Ru(Me-amd)2(CO)2 adsorbed on Ru(10-15) precovered with 17.7 Si per nm², 1.69 nm² cell, Me-amd: N,N'-dimethylacetamidinate
functional: RPBE//rev-vdW-DF2
remark: the same calculation in rev-vdW-DF2 missed its lab check on clean surfaces; an adsorbed state may be short-lived; the layer is metastable; the clean surface was searched harder than the layer; it binds differently on the clean surface
coverage-induced change in adsorption energy from the clean surface (positive if weaker): 1.75 eV